Computed values

r2SCAN on r2SCAN+rVV10 geometries gives a free-standing (110) film of 4 cation layers cut from tetragonal (P42/nmc) Hf0.5Zr0.5O2 (indexed on a 3.6 × 3.6 × 5.2 Å cell, Hf and Zr in alternate planes, with 2 × (O replaced by 2 F) on each face per 26 Å² cell) (remark: not checked against measurements; the film left that phase as it relaxed, and what it became depends on the search) an area-normalized excess energy ΔE/2A (average of both faces, relative to the crystal and free HF and H$_2$O at 0 K) of -1.705 J/m^2, an excess energy over the bulk monoclinic (P21/c) polymorph and free HF and H$_2$O molecules at 0 K of -583.6 meV per cation and an absolute value of the vacuum-level discontinuity across the film of 0.00 eV.

LDA on r2SCAN+rVV10 geometries gives a free-standing ZrO$_2$ slab (parent phase: tetragonal P42/nmc, orientation: (001), cation layers: 8) (lattice allowed to relax in the film plane, areas evaluated as cut, nothing adsorbed, axes of the 3.6 × 3.6 × 5.2 Å cell) (remark: not checked against measurements; the film left that phase as it relaxed, and what it became depends on the search) a slab energy in excess of the bulk crystal divided by the total area of both surfaces of 1.276 J/m^2, an energy difference E − E$_m$ (m: bulk monoclinic P21/c phase) of 312.1 meV per cation and an absolute value of the vacuum-level discontinuity across the film of 0.00 eV.